Simulation summary

At the HISS level, a Rb dopant on a Ba site ($\mathrm{Rb_{Ba}}$) (site 1 of 2) in Ba$_{4}$GaTaO$_{8}$ (barium gallium tantalum oxide) (space group Cmmm, no. 65) (x_Rb = 12.5%) shows a calculated largest gap near E$_{F}$ of 3.019 eV, a calculated gap between the highest occupied and lowest unoccupied levels of 2.577 eV, a net spin magnetization integrated over the cell of 1 μB and a maximum atom-resolved spin moment of 0.833 μB. At the DFT (LDA) level, NaBa$_{3}$RuO$_{6}$ (sodium barium ruthenium oxide) (space group R$\bar{3}$c, no. 167) (remark: not the ground state) shows a calculated largest gap near E$_{F}$ of 0.237 eV and a calculated gap between the highest occupied and lowest unoccupied levels of 0.237 eV.